Simulation summary

Ca on Al's site in GaAlSb2 (P-4m2) (an ordered alloy) was studied in r2SCAN+rVV10, where its Ca–Ga nearest-neighbour bond length for charge 0 equals 2.95 Å, its distance of the Ca atom from the lattice site, charge 0 equals 2.28 Å, its Ca–Sb nearest-neighbour bond length for charge -1 equals 2.96 Å and its distance of the Ca atom from the lattice site, charge -1 equals 2.30 Å.